(dimethylamino)trimethylsilane adsorbed on Cl/NH-terminated β-Si$_{3}$N$_{4}$(0001) (6.0 Cl nm⁻², 6.0 NH nm⁻²) (1.50 nm² cell) was studied in r2SCAN+rVV10, where its shortest N–Cl distance between the molecule and the surface (N in the molecule, Cl in the surface) equals 3.10 Å and its Q$_{Bader}$(adsorbate) equals 0.01 e.